When the reaction O-H* + Ru(cymene)(chd) → O-Ru(chd)(cymene·H)* (Ru(cymene)(chd) = (1,3-cyclohexadiene)(p-cymene)ruthenium) at a full inhibitor layer of acetic acid (bound by AcOH + OH* → C2H3O2* + H2O; 0.7 per nm²) on methylated amorphous SiO2 with 2.8 Si-CH3/nm² and 1.4 OH/nm² (model of SiOCH) (cell footprint 1.45 nm², gas pressure set to 10 Pa) is calculated with transition-state theory on r²SCAN+rVV10 (remark: not checked against measurements; an unconfirmed saddle; one patch of a glass that a learned potential made; the product can fall back, so it assumes a further step that takes 1 s; the slab may have a lower form; with estimated vibrations), the log10 of the site-normalized net reaction rate in s⁻¹ at 150 °C, with competing channels neglected is -25.7, the log10 of the site-normalized net reaction rate in s⁻¹ at 250 °C, with competing channels neglected is -23.9 and the log10 of the site-normalized net reaction rate in s⁻¹ at 350 °C, with competing channels neglected is -22.7.
When the reaction [C4H9O3P]H* + Mo(NtBu)2(NMe2)2 → [C4H9O3P]Mo(NtBu)2(NMe2)* + HNMe2 (Mo(NtBu)2(NMe2)2 = bis(tert-butylimido)bis(dimethylamido)molybdenum) at a full inhibitor layer of butylphosphonic acid (bound by BuPO3H2 + OH* → PC4H10O3* + H2O; 5.4 per nm²) on amorphous Al2O3 surface with an OH density of 7.2 nm⁻² (cell footprint 1.11 nm², gas pressure set to 10 Pa) is calculated with transition-state theory on ωB97M-V//r²SCAN+rVV10 (remark: not checked against measurements; a chelated product may be lower; crowded by its periodic images; one patch of a glass that a learned potential made; the reference layer relaxed to a lower form; the slab has a lower form; with estimated vibrations), the log10 of the site-normalized net reaction rate in s⁻¹ at 150 °C, with competing channels neglected is -6.5, the log10 of the site-normalized net reaction rate in s⁻¹ at 250 °C, with competing channels neglected is -5.9 and the log10 of the site-normalized net reaction rate in s⁻¹ at 350 °C, with competing channels neglected is -5.5.
We ran transition-state theory on optB88-vdW//r²SCAN+rVV10 on the reaction Ru(tmm)(CO)3 → Ru(tmm)(CO)2* + CO (Ru(tmm)(CO)3 = tricarbonyl(trimethylenemethane)ruthenium) at a full inhibitor layer of benzoic acid (bound by PhCOOH + NH2* → C7H5O2* + NH3; 4.3 per nm²), less one molecule per cell, on amorphous Si3N4 surface with 4.3 NH2 nm⁻² and 4.3 NH nm⁻² (cell footprint 1.16 nm², gas pressure set to 10 Pa) (remark: not checked against measurements; a higher saddle may lie on the way; from a constrained structure, not a true saddle; its edge-sharing tetrahedra may be unusually reactive; one patch of a glass that a learned potential made; the slab has a lower form; with estimated vibrations) and found that its log10 of the site-normalized net reaction rate in s⁻¹ at 150 °C, with competing channels neglected is -28.5, its log10 of the site-normalized net reaction rate in s⁻¹ at 250 °C, with competing channels neglected is -23.1 and its log10 of the site-normalized net reaction rate in s⁻¹ at 350 °C, with competing channels neglected is -19.4.
When the reaction O-H* + MoO2Cl2 → O-MoO2Cl* + HCl at a full inhibitor layer of aniline (bound by aniline + OH* → C6H6N* + H2O; 4.2 per nm²) on amorphous HfO2 surface with an OH density of 6.7 nm⁻² (cell footprint 1.19 nm², gas pressure set to 10 Pa) is calculated with transition-state theory on rev-vdW-DF2//r²SCAN+rVV10 (remark: not checked against measurements; an unconfirmed saddle; one patch of a glass that a learned potential made; with estimated vibrations), the log10 of the site-normalized net reaction rate in s⁻¹ at 250 °C, with competing channels neglected is -4.9, the log10 of the site-normalized net reaction rate in s⁻¹ at 400 °C, with competing channels neglected is -4.2 and the log10 of the site-normalized net reaction rate in s⁻¹ at 550 °C, with competing channels neglected is -3.8.
When the reaction RuO4 → RuO3* + O* at a full inhibitor layer of isopropanol (bound by iPrOH → C3H7O* + ½ H2; 5.0 per nm²) on pristine TiN(100) (cell footprint 1.78 nm², gas pressure set to 10 Pa) is calculated with transition-state theory on rev-vdW-DF2//r²SCAN+rVV10 (remark: not checked against measurements; from a constrained structure, not a true saddle; its electronic state is in doubt; other bonds change too; the product can fall back, so it assumes a further step that takes 1 s; with estimated vibrations), the log10 of the site-normalized net reaction rate in s⁻¹ at 150 °C, with competing channels neglected is -7.5, the log10 of the site-normalized net reaction rate in s⁻¹ at 250 °C, with competing channels neglected is -5.9 and the log10 of the site-normalized net reaction rate in s⁻¹ at 350 °C, with competing channels neglected is -4.8.
We ran transition-state theory on rev-vdW-DF2//r²SCAN+rVV10 on the reaction HfCp(NMe2)3 → Hf(C5H5)(NMe2)2* + NMe2* (HfCp(NMe2)3 = (cyclopentadienyl)tris(dimethylamido)hafnium) at a full inhibitor layer of C6H6 (bound by C6H6 → C6H6*; 2.5 per nm²) on clean (0001) facet of Ru (cell footprint 1.57 nm², gas pressure set to 10 Pa) (remark: not checked against measurements; includes a rearrangement of the surface; the inhibitors move aside, over an unknown barrier; the product can fall back, so it assumes a further step that takes 1 s; with estimated vibrations) and found that its log10 of the site-normalized net reaction rate in s⁻¹ at 150 °C, with competing channels neglected is -39.5, its log10 of the site-normalized net reaction rate in s⁻¹ at 250 °C, with competing channels neglected is -35.9 and its log10 of the site-normalized net reaction rate in s⁻¹ at 350 °C, with competing channels neglected is -33.4.
When the reaction O-H* + Ru(tmm)(CO)3 → O-Ru(CO)3(tmm·H)* (Ru(tmm)(CO)3 = tricarbonyl(trimethylenemethane)ruthenium) at a full inhibitor layer of trimethoxy(propyl)silane (bound by Si(nPr)(OMe)3 + H* → SiC5H13O2* + CH4O; 2.0 per nm²) on amorphous TiO2 surface with an OH density of 4.1 nm⁻² (cell footprint 1.46 nm², gas pressure set to 10 Pa) is calculated with transition-state theory on ωB97M-V//r²SCAN+rVV10 (remark: not checked against measurements; one patch of a glass that a learned potential made; the product can fall back, so it assumes a further step that takes 1 s; with estimated vibrations), the log10 of the site-normalized net reaction rate in s⁻¹ at 150 °C, with competing channels neglected is -18.0, the log10 of the site-normalized net reaction rate in s⁻¹ at 250 °C, with competing channels neglected is -14.7 and the log10 of the site-normalized net reaction rate in s⁻¹ at 350 °C, with competing channels neglected is -13.5.
We ran transition-state theory on r²SCAN+rVV10 on the reaction MoOCl4 → MoOCl3* + Cl* at a full inhibitor layer of butylphosphonic acid (bound by BuPO3H2 → PC4H10O3* + ½ H2; 5.4 per nm²), less one molecule per cell, on bare W(110) (1.48 nm² cell, gas at 10 Pa) (remark: not checked against measurements; a product has no bond to the surface, and might desorb; each molecule is taken to wait as the bound ion; the adsorbed precursor is ionized, so this holds only at about one per cell; the inhibitors move aside, over an unknown barrier; the product can fall back, so it assumes a further step that takes 1 s; the reference layer relaxed to a lower form; with estimated vibrations) and found that its log10 of the site-normalized net reaction rate in s⁻¹ at 250 °C, with competing channels neglected is 2.2, its log10 of the site-normalized net reaction rate in s⁻¹ at 400 °C, with competing channels neglected is 1.4 and its log10 of the site-normalized net reaction rate in s⁻¹ at 550 °C, with competing channels neglected is 0.9.